First-principles data

Crystal & System & Functional & Remark & Electronic energy of the triplet relative to the singlet [eV] \\
\hline
gaseous HfEtCl & name: chloro(ethyl)hafnium & ωB97M-V//ωB97X-D3(BJ) & the spin-orbit correction may lower a closed shell slightly too much & 0.66 \\
gaseous Ir(dmae)2⁺ & singlet, cation of: bis(2-dimethylaminoethoxo)iridium & B2GP-PLYP-D3(BJ)//ωB97X-D3(BJ) & - & 0.60 \\
gaseous Ti(NMe2)2(OH)⁻ & singlet, anion of: bis(dimethylamido)(hydroxo)titanium & PBE0-D3(BJ)//ωB97X-D3(BJ) & a ground state's spin is unsure & -0.10 \\
gaseous Mo(NtBu)2Me⁻ & singlet, anion of: bis(tert-butylimido)(methyl)molybdenum & PBE0-D3(BJ)//ωB97X-D3(BJ) & a ground state's spin is unsure & -0.04 \\
gaseous RhMe2⁻ & singlet, anion of: dimethylrhodium & PBE0-D3(BJ)//ωB97X-D3(BJ) & - & 0.43 \\
gaseous SbF2⁻ & singlet, anion of: antimony difluoride & PBE0-D3(BJ)//ωB97X-D3(BJ) & - & 0.18 \\
gaseous TaCl2(OMe) & name: dichloro(methoxo)tantalum & ωB97M-V//ωB97X-D3(BJ) & spin-contaminated & 0.17 \\
gaseous Cu(OAc)2⁺ & singlet, cation of: bis(acetato)copper & B2GP-PLYP-D3(BJ)//ωB97X-D3(BJ) & - & 1.34 \\
gaseous MoCp2Cl⁺ & singlet, cation of: chlorobis(cyclopentadienyl)molybdenum & r²SCAN-D4//ωB97X-D3(BJ) & a ground state's spin is unsure & -0.02 \\
gaseous Hf(EtCp)⁺ & singlet, cation of: (ethylcyclopentadienyl)hafnium & r²SCAN-D4//ωB97X-D3(BJ) & a ground state's spin is unsure & -0.08 \\
gaseous Rh(CO)⁻ & singlet, anion of: carbonylrhodium & PBE0-D3(BJ)//ωB97X-D3(BJ) & - & 0.62 \\
gaseous Mo(C4H6)(CO) & name: (butadiene)(carbonyl)molybdenum & PBE0-D3(BJ)//ωB97X-D3(BJ) & - & 0.22 \\